{"compound": "WSi", "space_group": "P213", "method": "PET-MAD-S 1.6 (machine-learned potential)", "average volume per atom [A^3/atom]": 14}